First-principles data

Task: estimate the r2SCAN+U result for CaLaNiO6Ta [P21].
Answer: bulk modulus 164 GPa